Computed values

Formula, Symmetry, Case, Method, Remark, Hole mass (harmonic mean over directions) [m_e], experimental value
RbN3, P4/mmm, at 4 GPa, DFT-PBEsol, doubtful, 1.756, -
CaAl2Se4, "I-4, #82", -, rSCAN, doubtful, 1.498, -
wurtzite ZnO, P63mc, -, DFT (LDA), -, 0.454, hole mass 0.59 m_e (overall value)
famatinite-type InGa3P4, I-42m, -, DFT-r2SCAN, -, 0.220, -
InGa2AlP4, "P-4m2, #115", -, PBE+D3, -, 0.224, -
HgZn2SSe2, "I-4m2, #119", -, PBE+D4, -, 0.127, -
GaAlSb2, "P-4m2, #115", -, DFT-PBE, -, 0.080, -
wurtzite CdSe, P63mc, at 2 GPa, revPBE, -, 0.215, CdSe (P63mc) at ambient pressure: hole mass 0.6 m_e